Within GGA-PBE, a (100)-oriented monoclinic PtSnTe4 surface (#12) (16.4-Å-thick slab) is found to have a theoretical energy gap of 0.00 eV.

A two-dimensional structure of tetragonal Pb3SnO4 (#107) (1L) was studied in HSE06@PBE, where its theoretical energy gap equals 3.26 eV.

Within GGA-PBEsol, a (100)-oriented orthorhombic Ga3As2Sb surface (#44) (4.1-Å-thick slab) is found to have a theoretical energy gap of 1.26 eV.

a (10-10)-oriented wurtzite aluminium phosphide surface (#186) (13.5-Å-thick slab) was studied in LAK, where its theoretical energy gap equals 2.40 eV. When bulk AlP (zinc blende, F-43m) is measured, the band gap is 2.43 eV (298 K).